Within DFT (LDA), rhombohedral Ga3Co4Mn (No. 166) is found to have a calculated band gap of 0.00 eV.
Within HISS, rhombohedral BiCaO3 (No. 146) (at a pressure of 15 GPa) is found to have a calculated band gap of 4.02 eV.
rhombohedral Sn3ZrSe8 (No. 166) was studied in HSE06+D3(BJ), where its calculated band gap equals 0.33 eV.
FrOsF6 (R-3m) (+1% biaxial strain in the (10-10) plane) was studied in DFT-HSE06, where its calculated band gap equals 3.73 eV.
Hf8Fe3Ni (P422) was studied in DFT-r2SCAN, where its calculated band gap equals 0.00 eV.
Mg2Zn2S3Te (Amm2) (at 4 GPa) was studied in DD-r2SCANH, where its calculated band gap equals 2.72 eV.
Within WC+SOC, tetragonal SnScAl2 (No. 123) (with the lattice vectors of Mg2ScSn) is found to have a calculated band gap of 0.00 eV.
Within r2SCANh, K2LiGaF6 (Fm-3m) (on the lattice of K2LiAlF6) is found to have a calculated band gap of 8.90 eV.